First-principles data

crystal; space group; system; theory; remark; Cl 2p core-level shift with respect to Cl_S in the +1 charge state [eV]
molybdenite (molybdenum(IV) sulfide); P6₃/mmc; molybdenum-site vacancy paired with a chlorine atom occupying a sulfur lattice site, 2H polytype, at the measured lattice, charge -3, atom: Cl with 2 Mo at 2.45 to 2.46 Å and 5 S at 3.08 to 3.17 Å, part of the defect; HSE06 ΔSCF on r²SCAN geometries; such values missed their lab check, which had only other elements; -3.05